First-principles data

monoclinic gallia, In–Ga defect pair (In(Ga)–Ga(i)), charge +1, on the Ga site with 6 O at 1.94 to 2.07 Å, atom: Ga with 4 O at 1.86 to 2.13 Å and 1 Ga at 2.26 Å, part of the defect by HSE06 ΔSCF on r2SCAN geometries (remark: such values missed their lab check, which had only other elements) → core-level Ga 2p binding-energy shift (relative to the mean over Ga's sites in the perfect crystal) -0.37 eV
wurtzite AlN [P63mc], Ga on Al's site next to a vacancy of N, charge +1, atom: Ga with 3 N at 1.96 to 1.97 Å, part of the defect by HSE06 ΔSCF on r2SCAN geometries (remark: such values missed their lab check, which had only other elements) → core-level Ga 2p binding-energy shift (relative to Ga on Al's site at charge 0) 0.56 eV
a-InGaZnO4 obtained at a quenching rate of 3 K ps⁻¹, Ga atom (with a share of the trapped electrons; neighbours O at 1.90, 1.91 and 1.93 Å; nearest metal Zn at 2.38 Å; 2.76 Å from the defect) at interstitial H (charge -1; as a hydroxyl; nearest metals Zn at 2.5 Å, Ga at 2.7 Å, Ga at 2.8 Å, Zn at 2.8 Å and In at 2.9 Å) by LAK ΔSCF on r2SCAN geometries (remark: not checked against measurements; a learned potential made the glass; metals trap two of the electrons, and in HSE06 such forms are almost never as stable as charge +1; without the cell's charged background, about 0.2 eV higher per unit of positive charge) → core-level Ga 2p binding-energy shift (relative to its element's mean in the defect-free film) -0.71 eV
a-Ga-Zn-O (cation ratio Ga:Zn = 2:1), Ga atom (neighbours O at 1.83, 1.84, 1.84 and 1.88 Å; nearest metal Ga at 3.17 Å), quenched sample no. 2, free of defects by r2SCAN ΔSCF (remark: not checked against measurements; a learned potential made the glass) → core-level Ga 2p binding-energy shift (relative to its element's mean in the defect-free film) 0.27 eV